Within HSE06, NbZrN₃ (Pnma) is found to have a net magnetization of 0.00 μB/atom.
In₃IrSc₄ (P4/mmm) was studied in PBEsol (remark: the magnetic order is undecided), where its net magnetization equals 0.00 μB/atom.